Simulation summary

Within PBEsol, the (010) facet of monoclinic scandium(III) selenide [P21/m] (3.8 Å film) is found to have an E_vac − E_CBM of 4.20 eV.
Within HSE06, Al2Ga4N2P3As [P1] is found to have a computed energy gap of 0.75 eV.